Cu2ZnGeTe3S (Cm, monoclinic); HSE06+D3; V/N: 24 A^3/atom